PBEsol (partly with r²SCAN force constants) + T-matrix and Boltzmann transport gives an interstitial Mg atom in AlN (neutral, defect concentration 1 × 10²⁰ cm⁻³) (remark: the same calculation in r2SCAN missed its lab check) a mean defect-induced phonon scattering rate at 2 THz of 2.1 ns⁻¹, a mean defect-induced phonon scattering rate at 3 THz of 16 ns⁻¹, a mean defect-induced phonon scattering rate at 4 THz of 200 ns⁻¹, a mean defect-induced phonon scattering rate at 6 THz of 240 ns⁻¹, a mean defect-induced phonon scattering rate at 8 THz of 240 ns⁻¹ and a mean defect-induced phonon scattering rate at 12 THz of 270 ns⁻¹.
r²SCAN with HSE06 band edges predicts that Ru at the Bi position in Aurivillius-phase SrBi2Ta2O9 (space group Cmc2_1, No. 36) (growth conditions chosen to minimise the dopant's formation energy, chemical potentials of 0 eV (Ru) and -0.68 eV (Bi) referenced to the elements) (remark: not checked against measurements) has a defect formation energy E^f for a mid-gap Fermi level of 1.52 eV.
r²SCAN ΔSCF on r²SCAN+rVV10 geometries predicts that a surface Si atom (bonded to 3 Si, and to Zr of the adsorbate; 0.2 Å above the adsorbate-free surface's top heavy atom) beside the adsorbed product of the step Si-H* + ZrCp(NMe2)3 → Si-Zr(C5H5)(NMe2)2* + HNMe2 on Si(100)-(2×1), with one H on each dimer atom (coverage 0.85 per nm²) (remark: its lab check passed, but had no case like this; the product may have lower forms) has a Si 2p3/2 core-level binding energy (CLBE, from the surface's pre-adsorption vacuum level, aligned to one measured peak) of 103.49 eV, a Si 2p3/2 BE shift from the substrate signal of -0.36 eV, an initial-state part of BE(Si 2p3/2) − BE(substrate Si 2p3/2) of -0.36 eV and a final-state relaxation term in BE(Si 2p3/2) − BE(substrate Si 2p3/2) of 0.00 eV.
RPBE//rev-vdW-DF2 gives the reaction SiH2SiH2* → 2 SiH2* on Co/Si-terminated CoSi2(110) (remark: not checked against measurements) a reaction energy E_rxn, non-interacting separate adsorbates of 0.39 eV.